Simulation summary

Within B2GP-PLYP-D3(BJ)//ωB97X-D3(BJ), the gas-phase dissociation SnH2(OMe) → SnH(OMe) + H (remark: not checked against measurements) is found to have a BDE(0 K) of 1.36 eV.
Within r2SCAN+rVV10, the etch step *NH + HF(g) → F (on 1 Ga) + *NH-H (HF splitting its H-F bond) on GaN(10-10) with all outermost Ga and N atoms singly capped by F and H respectively (simulation box with 0.99 nm² in-plane area) (remark: charges from the smooth valence density) is found to have a Bader charge of the reacting Ga atom at the transition state of 1.77 e, a Bader charge of the reacting N atom at the transition state of -1.58 e, a Bader charge of the reacting F atom at the transition state of -0.74 e and a Bader charge of the reacting H atom at the transition state of 0.61 e.
An O atom (bonded to 2 In and 1 Zn at 1.93 to 2.08 Å) in a-In–Ga–Zn–O with cation ratio In:Ga:Zn = 10:1:1 (defect-free, melt-quenched sample 1) was studied in r²SCAN (remark: such values missed their lab check; a learned potential made the glass), where its C_Q(¹⁷O) equals 4.87 MHz and its asymmetry parameter η of the electric field gradient tensor equals 0.43.
An O atom (bonded to 1 In and 2 Ga; 3.02 Å from the defect) at an O vacancy holding two H (charge 0; as two H on metals; the missing O was bonded to 1 In and 2 Ga; nearest metals Ga at 2.1 Å, Ga at 2.4 Å, In at 2.5 Å, Ga at 2.9 Å and Ga at 3.3 Å) in a-In–Ga–Zn–O with cation ratio In:Ga:Zn = 1:4:1 was studied in r²SCAN (remark: such values missed their lab check; a learned potential made the glass), where its C_Q(¹⁷O) equals 5.84 MHz and its asymmetry parameter η of the electric field gradient tensor equals 0.23.
Within r2SCAN on r2SCAN+rVV10 geometries, a C atom (in C4F5; bonded to 2 F and C, and to Ir of the surface) of reacted hexafluorobutadiene (split into F (on Ir) and C4F5 (on Ir and O)) on Ir(111)-(2×2) with 0.25 ML of O in fcc sites (adsorbate coverage of 0.98 per nm²) (remark: other products may be lower) is found to have a ground-state QTAIM charge of C of 1.04 e, a Bader charge of C with the core hole (hole charge included) of 0.23 e and a Bader electrons gained by the adsorbate upon core-hole creation (overestimates the charge transfer) of 0.91.
Within r²SCAN, the O vacancy (V(O)) in A-lanthanum sesquioxide (charge 0, on the O site with 6 La at 2.73 Å, atom: O with 4 La at 2.34 to 2.44 Å, 5.1 Å from the defect) (remark: leaves out electrons in basins with no nucleus) is found to have an O Bader charge q (ground state) of -1.36 e and a Bader charge difference Δq of O (defective minus pristine crystal) of 0.00 e.
The etch step (*Si)2(*SiH)Si(OH) + HBr(g) → (*Si)2SiBr(OH) + *SiH2 (HBr breaking the Si-Si dimer bond) on OH/H-terminated Si(100)-(2×1), one OH and one H per dimer, with the OH groups all on one side of the row (periodic surface cell, 1.18 nm² in area) was studied in HSE06-D3(BJ)//r2SCAN+rVV10 (remark: not checked against measurements), where its energy of adsorption before the reaction step (negative if bound) equals -0.51 eV and its energy change from the separated reactants to the product equals -1.04 eV.
Within LAK on r2SCAN geometries, a Zn atom (neighbours O at 1.90, 1.95 and 2.00 Å; nearest metal Zn at 2.85 Å; 2.21 Å from the defect) at an O vacancy (charge +1; the missing O was bonded to 2 Ga and 1 Zn; nearest metals Ga at 1.6 Å, Ga at 1.9 Å, Zn at 2.2 Å, Zn at 3.0 Å and Zn at 3.4 Å) in a-GaZnO (Ga:Zn = 1:5) (remark: a learned potential made the glass; the structure isn't a minimum in HSE06; this form is never the stable one in HSE06) is found to have a site-projected s spin magnetisation (PAW sphere) of -0.002 electrons, a p-electron spin moment of the atom within its PAW sphere of 0.004 electrons and a l = 2 spin population in the atom's PAW augmentation sphere of 0.008 electrons.
A Ga atom (bonded to 5 O; 3.85 Å from the defect) at an O vacancy holding one H (charge -1; as H on metal; the missing O was bonded to 2 Ga and 2 Zn; nearest metals Ga at 1.1 Å, Ga at 1.7 Å, Zn at 2.5 Å, Ga at 3.2 Å and Zn at 3.4 Å) in a-GaZnO (Ga:Zn = 2:1) was studied in LAK on r2SCAN geometries (remark: such values missed their lab check; a learned potential made the glass; metals trap two of the electrons, and in HSE06 such forms are almost never as stable as charge +1; includes a lasting rearrangement of the glass; the sign means little, as η is near 1), where its quadrupole interaction constant C_Q of the ⁷¹Ga nucleus equals 6.1 MHz.
A Cl atom occupying an As lattice site (Cl(As)) in zinc-blende aluminium arsenide (net charge +2 e) was studied in r²SCAN (remark: rough, as an atom is too loosely held to be harmonic), where its bond-stretching force constant k between Cl and its nearest Al neighbor equals -0.7 eV/Å², its Cl–Al stretching force constant for the 2nd to 3rd nearest Al atoms equals -1.0 eV/Å² and its k_stretch(Cl–Al) for the 4th nearest Al equals -1.0 eV/Å².
Within r2SCAN+rVV10, Au adatom on free-standing O-doped 1H-WS2 monolayer (one upper-face S replaced by O) (remark: this method missed its lab check) is found to have an E_sheet + E_free atom − E_sheet+atom at the most stable site of 0.96 eV, a saddle-point energy for passing through, measured from the free-atom limit of 5.84 eV, a ΔE at the most stable site vs. bulk Au of 2.85 eV, an energy relative to bulk Au at the transition state for passing through of 9.65 eV, a most favourable site energy, adatom on the perfect sheet taken as zero of 0.00 eV and a transition-state energy of through-layer migration, adatom on the pristine layer as reference of 6.80 eV.
Within rev-vdW-DF2//r2SCAN+rVV10, Mo(CO)6 adsorbed on Cu2O(100) with 5.6 bridging OH per nm² (a model of copper's native oxide) (1.43 nm² cell) (remark: not checked against measurements) is found to have an energy of molecular adsorption, with negative values meaning bound of -0.40 eV.
Within RPBE-D3//r2SCAN+rVV10, CF2 on C-type (bixbyite) In2O3(111) after fluorination to 3.4 bridging F per square nanometre (molecular adsorption, coverage 0.56 nm⁻²) (remark: not checked against measurements; electrons probably enter the slab's conduction band, so it's sensitive to the cell and method; at best metastable, as a reacted form is lower in r2SCAN+rVV10; a bond of the surface opens) is found to have an adsorption energy, negative when adsorption is favourable of -2.31 eV.
Within PBE0-D3(BJ)//ωB97X-D3(BJ), the gas-phase DEA channel SiOF(OH) + e⁻ → SiOF⁻ + OH (remark: not checked against measurements) is found to have a minimum energy thermochemically required for the reaction at 0 K of 2.33 eV.
the Si adatom on ZrSi2(021) (C49 phase, Si-terminated) (surface reconstruction not considered) was studied in r²SCAN (remark: not checked against measurements; another, rearranged cut of this plane is lower; this ideal face wouldn't be stable in equilibrium), where its effective formation energy (stoichiometric bulk reference, 300 °C) equals -0.54 eV.
One NH3 molecule in amorphous organosilicate dielectric (SiCOH) containing one -CH3 group per silicon atom (simulated as Si22C22O33H66) (guest at the transition state in a single cell's bottleneck, centred 1.79 Å from the closest atom of the undisturbed network, shortest nonbonded contact H···H = 2.21 Å) was studied in r2SCAN+rVV10 (remark: the glass is a bond-switching model; what the saddle joins is unconfirmed; the barrier is only a lower bound for its path; a lower path may be missing), where its net molecular charge (Bader) equals 0.00 e, its longest molecular bond length equals 1.020 Å, its max. atomic displ. (host atoms) equals 1.43 Å and its glass deformation energy E_def equals 0.30 eV.
a shorted capacitor of wurtzite Al0.67Sc0.33N (0001) between Al(111) electrodes (8 cation planes thick, ordered alloy with zigzag chains of the rarer cation, fcc Al strained to fit the film, abrupt single-domain model, with 1/3 H added for each outermost cation at its top interface, at the top electrode) was studied in RPBE on r2SCAN+rVV10 geometries (remark: the same calculation in r2SCAN+rVV10 missed its lab check; an electrode reconstructed; includes any change in the interface's bonding), where its electron barrier change ΔΦn upon polarization switching (away from the electrode minus toward it) equals 0.11 eV.
Tetrakis(dimethylamido)hafnium adsorbed on a full inhibitor layer of butanethiol (bound by BuSH + OH* → C4H9S* + H2O; 2.7 per nm²), less one molecule per cell, on amorphous TiO2 with 4.1 OH per nm² (1.46 nm² cell, gas at 10 Pa) was studied in transition-state theory on optB88-vdW//r2SCAN+rVV10 (remark: not checked against measurements; one patch of a glass that a learned potential made; with estimated vibrations), where its log10 θeq of the intact molecule at 250 °C, neglecting reactions equals -0.4.
A Zn atom (bonded to 3 O and 1 H; to 3 O without the defect; 1.87 Å from the defect) at interstitial H (charge -1; as H on metal; nearest metals In at 1.9 Å, Zn at 1.9 Å, In at 2.3 Å, Ga at 3.1 Å and In at 3.3 Å) in reduced-density amorphous InGaZnO4 (ρ = 4.75 g cm⁻³) was studied in HSE06 on r2SCAN geometries (remark: such values missed their lab check; a learned potential made the glass; usually not the lowest form at this charge; includes a lasting rearrangement of the glass; the sign means little, as η is near 1), where its electric quadrupole interaction constant C_Q(⁶⁷Zn) equals -37.8 MHz.
Within ωB97M-V//ωB97X-D3(BJ), the gas-phase dissociation GeH3(iPr)⁺ → GeH3 + iPr⁺ (remark: not checked against measurements) is found to have a ΔE_diss(0 K) of 1.28 eV.
Vanadium (V, which isn't a vacancy) on Si's site next to interstitial C in 4H-SiC [P63mc] (4H polytype, charge -1, C3v symmetry, atom: the defect's C, with 1 C and 1 V as neighbours) was studied in r²SCAN, where its highest single-atom vibrational wavenumber with all other atoms frozen equals 1362 1/cm, its single-atom vibrational frequency along the axis of intermediate stiffness with all other atoms frozen equals 448 1/cm and its single-atom vibrational frequency in the softest direction with all other atoms frozen equals 445 1/cm.
Within ωB97M-V/C-PCM//B3LYP-D4, the scission of the Si-N bond of SiF3-NHSiH3 (a Si3N4 model cluster) by NH2O⁻ in aqueous solution (associative pathway, 3 additional explicit waters, etchant concentration 1 mol/L) (remark: this method missed its lab check; the change with temperature is unreliable; ωB97M-V's Si-N barriers are far below those from measured etch rates) is found to have a per-bond log10 TST rate (rate in s⁻¹) for 1 M etchant at T = 80 °C of 7.6.
Within r2SCAN+rVV10//rev-vdW-DF2, the reaction Mo(CH3)F4* + H* → MoF4* + CH4* on Mo(110) (remark: this method puts whole depositions too far uphill) is found to have a ΔE of reaction with adsorbates at infinite separation of 0.00 eV.
one Cr atom on free-standing monolayer h-BN with a six-atom hole (one ring) whose 6 rim atoms each carry one H (where it lands) was studied in r2SCAN+rVV10 (remark: this method missed its lab check), where its out-of-plane distance from the center plane of the sheet equals 2.22 Å.